vdW-DF-cx predicts that Ba3CaBiI5 (space group Cmmm) has a formation energy of -1.55 eV per atom.
DFT-r2SCAN predicts that Lu2Mg2Co15 (space group P-3m1) has a formation energy of 0.01 eV per atom.
HSEsol gives Na3PSe4 (space group P-43m) a formation energy of -0.82 eV per atom.
Experimentally, FePO4 (phase not stated) has a formation enthalpy of -1297 kJ/mol. r2SCAN+U predicts that FePO4 (space group Cc) has a formation energy of -2.17 eV per atom.
r2SCAN+rVV10 predicts that CsCd4As3 (space group P4/mmm) has a formation energy of -0.36 eV per atom.
DFT-PBE gives Nb5CoRh2 (space group P-4m2) a formation energy of -0.20 eV per atom.
DFT-r2SCAN gives Eu2RuN2H2 (space group I4/mmm) a formation energy of -0.77 eV per atom.
DFT-PBE predicts that Cs6Pd2Pt (space group Cmcm) has a formation energy of 0.07 eV per atom.